{"compound": "splitting of GeH3-OH at its Ge-O bond by HF2⁻ dissolved in water", "system": "plus 3 explicit H2O, etchant conc. 1 M, proceeding associatively on a path other than the lowest found", "method": "LC-ωPBE-D3(BJ)/SMD//B3LYP-D4", "remark": "this method missed its lab check; rough, as a constrained structure stands in for a saddle", "Gibbs energy of activation at 25 °C taken as the largest increase from the reactants or any preceding minimum [kJ/mol]": 62.0}
{"compound": "the aqueous cleavage of the Si-Si bond of Si(OH)3-SiH3 (a cluster model of silicon) by water (helped by ethylenediamine)", "system": "3 further explicit waters, etchant at 1 mol/L, associative path", "method": "PBE0-D3(BJ)/SMD//B3LYP-D4", "remark": "this method missed its lab check", "Gibbs energy of activation at 25 °C taken as the largest increase from the reactants or any preceding minimum [kJ/mol]": 57.6, "log10(k_Eyring/s⁻¹) per bond at 25 °C with 1 mol/L etchant": 2.7}
{"compound": "Si–O bond cleavage at SiF2-O in the SiF2O(SiH2O) ring (a cluster model of strained SiO2) by HF in aqueous solution", "system": "plus 3 explicit H2O, etchant conc. 1 M, proceeding associatively on a path other than the lowest found", "method": "LC-ωPBE-D3(BJ)/SMD//B3LYP-D4", "remark": "this method missed its lab check; rough, as a constrained structure stands in for a saddle", "Gibbs energy of activation at 25 °C taken as the largest increase from the reactants or any preceding minimum [kJ/mol]": 38.4}
{"compound": "aqueous reaction Si(NH2)2(OH)-NHSiH3 + H2PO4⁻ (Si–N scission, SiN_x cluster model)", "system": "3 additional explicit water molecules, 1 M etchant, associative mechanism", "method": "ωB97M-V/SMD//B3LYP-D4", "remark": "this method missed its lab check; ωB97M-V's Si-N barriers are far below those from measured etch rates", "Gibbs energy of activation at 25 °C taken as the largest increase from the reactants or any preceding minimum [kJ/mol]": 40.2, "log10(k_Eyring/s⁻¹) per bond at 25 °C with 1 mol/L etchant": 5.8, "decimal logarithm of the second-order Eyring rate coefficient per bond in dm³ mol⁻¹ s⁻¹ at 25 °C and infinite dilution": 5.8}
{"compound": "aqueous silicon–hydrogen bond oxidation in the Si(SiH3)3–H cluster model of Si with peracetic acid as the oxidizing agent", "system": "one-step oxidation, [etchant] = 1 M, 3 extra explicit H2O", "method": "ωB97M-V/SMD//B3LYP-D4", "remark": "this method missed its lab check; B3LYP-D4 and ωB97M-V disagree, so the saddle may be misplaced; probably too high, as this functional overestimates saddles with a long O-O bond", "Gibbs energy of activation at 25 °C taken as the largest increase from the reactants or any preceding minimum [kJ/mol]": 144.4, "log10(k_Eyring/s⁻¹) per bond at 25 °C with 1 mol/L etchant": -12.5, "decimal logarithm of the second-order Eyring rate coefficient per bond in dm³ mol⁻¹ s⁻¹ at 25 °C and infinite dilution": -12.5}
{"compound": "the aqueous cleavage of the Al-O bond of AlF2(H2O)-OAl(OH)2(H2O) (a cluster model of Al2O3) by HF2⁻", "system": "3 further explicit waters, etchant at 1 mol/L, a path on which the metal first binds the new group", "method": "ωB97M-V/C-PCM//B3LYP-D4", "remark": "this method missed its lab check; the metal has fewer neighbors than in many solids, so may react far more easily than its film; the metal may hold too few waters; ωB97M-V's barriers on metals are below measured ones; forms with a further bridge, which can be much lower, were left out", "Gibbs energy of activation at 25 °C taken as the largest increase from the reactants or any preceding minimum [kJ/mol]": 24.9, "log10(k_Eyring/s⁻¹) per bond at 25 °C with 1 mol/L etchant": 8.4}
{"compound": "the aqueous cleavage of the Nb-O bond of NbO(OH)2-ONbO(OH)2 (a cluster model of Nb2O5) by HCl", "system": "3 further explicit waters, etchant at 1 mol/L, its parts already together, a path on which the metal first binds the new group", "method": "r2SCAN-D4/SMD//B3LYP-D4", "remark": "this method missed its lab check; the metal has fewer neighbors than in many solids, so may react far more easily than its film; the metal may hold too few waters; ωB97M-V's barriers on metals are below measured ones; forms with a further bridge, which can be much lower, were left out", "Gibbs energy of activation at 25 °C taken as the largest increase from the reactants or any preceding minimum [kJ/mol]": 51.5, "log10(k_Eyring/s⁻¹) per bond at 25 °C with 1 mol/L pre-associated etchant": 3.8}
{"compound": "hydrolytic cleavage of the silicon–oxygen bond of the SiO2 model compound Si(OH)F2-OSi(OH)3 facilitated by aqueous H3PO4", "system": "3 additional explicit water molecules, 1 M etchant, associative mechanism", "method": "LC-ωPBE-D3(BJ)/SMD//B3LYP-D4", "remark": "this method missed its lab check", "Gibbs energy of activation at 25 °C taken as the largest increase from the reactants or any preceding minimum [kJ/mol]": 57.7, "log10(k_Eyring/s⁻¹) per bond at 25 °C with 1 mol/L etchant": 2.7}